Calculated properties

* an isolated pair of neutral Zn and Pb atoms, lowest electronic state found, positive if the Pb end is positive: scalar-relativistic r2SCAN permanent dipole moment (PDM) at R = 0.35 Å -0.50 D, permanent dipole moment (PDM) at R = 0.4 Å -2.99 D, permanent dipole moment (PDM) at R = 0.45 Å -4.88 D, permanent dipole moment (PDM) at R = 0.5 Å -4.74 D, permanent dipole moment (PDM) at R = 0.6 Å -3.42 D, permanent dipole moment (PDM) at R = 0.7 Å -2.38 D
* bismuth rhenium oxide BiReO<sub>4</sub> in #63, r2SCAN-relaxed structure, a < c < b: r2SCAN + Boltzmann transport with a constant mean free path (remark: this method missed its lab check; the mean Hall coefficient's sign depends on the scattering that is assumed; so anisotropic that a polycrystal's value can lie far from the mean; numerically unsure, as it hardly conducts in one direction) ordinary low-field Hall coefficient R<sub>H</sub> for B ∥ a at 295 K (negative for electrons) -1.52 ×10⁻¹⁰ m³/C, initial slope dρ_H/dB of the ordinary Hall resistivity for B ∥ b at 295 K (negative if electron-like) -0.022 ×10⁻¹⁰ m³/C, ordinary Hall resistivity per unit field ρ<sub>H</sub>/B at 295 K for weak B along c (negative for electron-like conduction) -1.38 ×10⁻¹⁰ m³/C, low-field ordinary Hall constant at 295 K, averaged over field directions (positive if hole-like) -0.973 ×10⁻¹⁰ m³/C
* H-terminated Ge(110) (apart from the reaction site), band of the symmetric C-H stretch of CH3 bonded to Si (one mode per cell) at the reacting site after the step SiH3CH3(g) → SiH2CH3* + H* (at two bonded surface atoms (bare Ge and bare Ge)), cell covering 1.4 square nanometres: rev-vdW-DF2 (remark: not checked against measurements; the product may have lower forms) I<sub>IR</sub> per cell (E ⊥ surface) 1.7 km/mol
* ferroelectric orthorhombic hafnium oxide, N<sub>O</sub>-Si<sub>Hf</sub> pair, ground-state configuration in each charge state: HSE06 (remark: not checked against measurements) V<sub>rel</sub> (q = +1, E<sub>F</sub> = VBM) 2.2 Å³, relaxation volume in charge state +1 with the Fermi level at the conduction band minimum 3.6 Å³, biaxial strain coefficient of the formation energy ((001) plane, tensile strain positive) in charge state +1, Fermi energy at the valence-band maximum 15 meV/%, strain derivative of the defect formation energy under uniaxial tension along [100], charge state +1, Fermi level at the VBM -23 meV/%
* alpha-cristobalite SiO<sub>2</sub> (101) surface carrying 4.9 × 10¹⁴ single silanols/cm², band of the symmetric N-H stretch of NH2 bonded to Hf (one mode per cell) at the reacting site after the step O-HfCl3* + NH3 → O-HfCl2(NH2)* + HCl (earlier: HfCl4 binds at O-H and loses Cl as HCl), cell covering 1.6 square nanometres: rev-vdW-DF2 (remark: the product may have lower forms) average length of the bonds undergoing the stretching vibration 1.024 angstrom
* diamond cubic silicon in #227, Au<sub>Si</sub>-H<sub>i</sub> pair, charge 0, spin 1, about Cs symmetry, nucleus: Si with 4 Si at 2.36 to 2.37 Å, 6.01 Å from the atom with the most spin, mean of 2 alike: PBEsol on HSE06 geometries (remark: the ground state is unsure; the isotropic part lacks core polarization) ²⁹Si a<sub>iso</sub> -9.88 MHz, ²⁹Si anisotropic hyperfine parameter b (with A∥ = a + 2b) -2.12 MHz
* Mo self-adatom at a close-packed step on Mo(110), Ni impurities filling alternate edge positions: transition-state theory on PBEsol (remark: the same calculation in r2SCAN+rVV10 missed its lab check on barriers; the adatom is metastable, as it's lower once it enters or rearranges the surface; the added element's arrangement is assumed; the prefactor is assumed, and may be tenfold off) interlayer mass-transport rate per path, hopping mechanism, downward, at 25 °C 3.2e-09 s⁻¹, interlayer mass-transport rate per path, hopping mechanism, downward, at 100 °C 4.9e-05 s⁻¹, interlayer mass-transport rate per path, hopping mechanism, downward, at 250 °C 2.9 s⁻¹, interlayer mass-transport rate per path, hopping mechanism, downward, at 400 °C 1300 s⁻¹
* bixbyite indium oxide in #206, point defect v<sub>In</sub>, charge -2, spin 1/2, on the In site with 6 O at a mean 2.19 Å, about C1 symmetry, nucleus: In with 6 O at 2.07 to 2.28 Å, 2.28 Å from the atom with the most spin: PBEsol on HSE06 geometries (remark: this charge is never the stable one; the isotropic part lacks core polarization) isotropic part of the ¹¹⁵In hyperfine interaction -110 MHz, b(¹¹⁵In) (A∥ = a + 2b) -1.08 MHz
* amorphous Si<sub>3</sub>N<sub>4</sub> film surface with NH<sub>2</sub> and NH site densities of 4.3 and 4.3 nm⁻², respectively, reaction PhSH → SPh* + H* (by S-H scission, opening one of the surface's Si-N bonds; PhSH = benzenethiol), A = 1.16 nm², P = 10 Pa: transition-state theory on rev-vdW-DF2//r2SCAN+rVV10 (remark: this method missed its lab check on sticking probabilities; a lower path may exist; its edge-sharing tetrahedra may be unusually reactive; one patch of a glass that a learned potential made; the product can fall back, so it assumes a further step that takes 1 s; the slab has a lower form; with estimated vibrations) log10 of the net rate per site in s⁻¹ at 150 °C, ignoring competing reactions -7.8, log10 of the net rate per site in s⁻¹ at 250 °C, ignoring competing reactions -9.0, log10 of the net rate per site in s⁻¹ at 350 °C, ignoring competing reactions -9.8, log10 of the net rate per site in s⁻¹ at 450 °C, ignoring competing reactions -10.4
* gaseous HfBr4, name: hafnium tetrabromide: CCSD(T)//ωB97X-D3(BJ) (remark: not checked against measurements) vertical IP 10.89 eV, IE_ad 10.54 eV, VEA 0.75 eV, electron affinity (adiabatic) 1.30 eV, vertical photodetachment energy of the anion 2.12 eV
* neutral Ag atom interacting with a neutral Sn atom in vacuum, lowest-lying state found, central collision (b = 0), energy in the centre-of-mass frame: scalar-relativistic r2SCAN (remark: not checked against measurements) minimum approach distance at an energy of 1 eV 2.015 angstrom, minimum approach distance at an energy of 3 eV 1.909 angstrom, minimum approach distance at an energy of 10 eV 1.718 angstrom, minimum approach distance at an energy of 30 eV 1.492 angstrom, minimum approach distance at an energy of 100 eV 1.227 angstrom, minimum approach distance at an energy of 300 eV 0.972 angstrom
* clean (111) surface of copper, tricarbonyl(trimethylenemethane)ruthenium adsorbed on a full inhibitor layer of ethanol (bound by EtOH → C2H5O* + ½ H2; 4.7 per nm²), less one molecule per cell,, A = 1.48 nm², P = 10 Pa: transition-state theory on optB88-vdW//r2SCAN+rVV10 (remark: not checked against measurements; the inhibitors move aside, over an unknown barrier; with estimated vibrations) log10(equilibrium coverage) of the molecularly adsorbed species at 250 °C, as a fraction of sites and with reactions neglected -7.2
* TiO<sub>2</sub>(001) (anatase, hydroxylated, terminal OH at 4.7 nm⁻²), N atom (in C6H19N2Si, which has no bond to the surface; bonded to 2 C and Si) of reacted SiMe2(NMe2)2 (turned into C6H19N2Si (with H from the slab, with no bond to the surface)), adsorption density 0.78 nm⁻²: HSE06 ΔSCF on r2SCAN+rVV10 geometries (remark: its lab check passed, but had no case like this; the real surface's full reconstruction is left out; other products may be lower) N 1s XPS binding energy referred to the vacuum level of the surface before adsorption and calibrated to a single measured peak 404.74 eV
* dissociation of NiBr(NH<sub>2</sub>) into Ni(NH<sub>2</sub>) and Br in the gas phase: ωB97M-V//ωB97X-D3(BJ) (remark: not checked against measurements) bond dissociation energy D_0 3.55 eV
* polar orthorhombic (Pca21) Hf<sub>0.5</sub>Zr<sub>0.5</sub>O<sub>2</sub> with Y on 12.5% of the cation sites and Ta on 12.5% of the cation sites, stress-free, one Hf<sub>12</sub>Zr<sub>12</sub>Y<sub>4</sub>Ta<sub>4</sub>O<sub>64</sub> SQS, monodomain, 1 = long axis, 3 = polarization direction with fluorite as the nonpolar reference: r2SCAN (remark: not checked against measurements) piezoelectric charge constant d33 -2.2 pm/V, piezoelectric charge constant d31 -6.1 pm/V, piezoelectric charge constant d32 -2.1 pm/V, piezoelectric charge constant d15 -4.7 pm/V, piezoelectric charge constant d24 8.2 pm/V, thin-film piezoelectric coefficient d33,f along c, substrate-clamped -4.34 pm/V
* CCHOH + O → CCHO + OH reaction with all species adsorbed on Ru(0001): harmonic transition-state theory on RPBE//rev-vdW-DF2 base-10 logarithm of the per-site forward rate constant in s⁻¹ at 200 °C and unit coverages 6.0, base-10 logarithm of the per-site forward rate constant in s⁻¹ at 300 °C and unit coverages 7.3, base-10 logarithm of the per-site forward rate constant in s⁻¹ at 400 °C and unit coverages 8.3
* O-site N in amorphous In-Ga mixed oxide ([In]:[Ga] = 1:2), O site originally coordinated by Ga (1.83 Å) and two In (2.06, 2.15 Å), E<sub>F</sub> at the CBM, referenced to ½N<sub>2</sub> and ½O<sub>2</sub>: HSE06 (relaxed in HSE06) (remark: a learned potential made the glass; not checked against measurements, and a related check on crystals missed; one site in one model) formation energy at charge +1 4.91 eV, formation energy at charge 0 4.49 eV, formation energy at charge -1 2.95 eV
* diffusion of the interstitial H along the Σ13 (510)[001] symmetric tilt grain boundary in rock-salt TiN: RPBE (remark: not checked against measurements) segregation energy relative to the same defect in bulk TiN (negative = favourable) -2.76 eV
* the reactant complex of the gas-phase reaction Si(CH3)2(N(CH3)2)2 + C6H5OH → Si(CH3)2(OC6H5)(N(CH3)2) + HN(CH3)2, singlet; second reactant: a molecular model of a phenolic hydroxyl; surface modeled: an oxidised carbon mask, or a resist: PW6B95-D3(BJ)//ωB97X-D3(BJ) (remark: not checked against measurements) H − H(separated reactants) at 298 K -34.5 kJ/mol
* S solute at the 52.2° asymmetric (3 -4 0)/(2 -11 10) boundary, Σ75, in FCC Rh, lowest configuration found in the search, areal density 3.69 solute atoms/nm²: r2SCAN (remark: not checked against measurements) average E<sub>seg</sub> per solute atom with respect to the preferred site in bulk Rh, negative if bound -2.31 eV
* amorphous In-Ga-Zn oxide (In:Ga:Zn = 1:1:4), O atom (bonded to 1 In, 1 Ga and 2 Zn; 3.74 Å from the defect) at interstitial H (charge -1; as a hydroxyl; nearest metals Ga at 2.5 Å, In at 2.5 Å, In at 2.6 Å, In at 2.7 Å and Zn at 2.8 Å): r2SCAN (remark: not checked against measurements; a learned potential made the glass; it may ionize in a larger cell; metals trap two of the electrons, and in HSE06 such forms are almost never as stable as charge +1; includes a lasting rearrangement of the glass; without the cell's charged background, about 0.2 eV higher per unit of positive charge; with the core hole its sign may differ) O 1s binding energy shift in the initial-state approximation, relative to the O mean in the pristine film -0.17 eV, change in the atom's initial-state O 1s binding energy on introducing the defect -0.15 eV
* gas-phase reaction GaMe2(NHtBu) → GaMe2 + NHtBu: a collision-limit estimate on PBE0-D3(BJ) (remark: not checked against measurements) upper limit of log10 k∞ (k∞ in s⁻¹) at 200 °C -18.3, upper limit of log10 k∞ (k∞ in s⁻¹) at 300 °C -11.7, upper limit of log10 k∞ (k∞ in s⁻¹) at 400 °C -7.0
* neutral Ni atom interacting with a neutral Ag atom in vacuum, lowest electronic state obtained, classical binary collision, repulsive part of the potential only, energy in the centre-of-mass frame: scalar-relativistic LDA (remark: not checked against measurements) diffusion cross-section Q⁽¹⁾ at E = 100 eV 4.09 Å², diffusion cross-section Q⁽¹⁾ at E = 300 eV 2.58 Å², diffusion cross-section Q⁽¹⁾ at E = 1000 eV 1.42 Å², diffusion cross-section Q⁽¹⁾ at E = 3000 eV 0.774 Å²
* NiCl<sub>2</sub>(10-14) surface, top Ni atom (originally bonded to 5 Cl) carrying 1 CH3COO (the surface has 1 Cl fewer), simulation cell with a 1.44 nm² cross-section parallel to the surface: r2SCAN+rVV10 Bader charge q of the nickel atom 1.16 e, total ligand charge by Bader partitioning -0.63 e, outward atomic displacement of Ni -0.01 angstrom, shortest surface bond of the Ni atom 2.30 angstrom, no. of Ni-surface bonds left 4